- C3H5BrN2O (P21/c): r2SCAN+rVV10 shifted to the HSE06 gap index of refraction at 589 nm along a principal axis tilted 36° from a 1.66, refractive index along the b axis at 589 nm 1.77, n(589 nm) at 18° from c 1.82